formula	space group	method	remark	volume [Å3/atom]
Bi1 I1 Mn1 Se2	C2/m, monoclinic	DFT-LDA	-	25.9
Cd1 Mn1 Te2	R3m, rhombohedral	GGA-PBE	not the ground state	34.1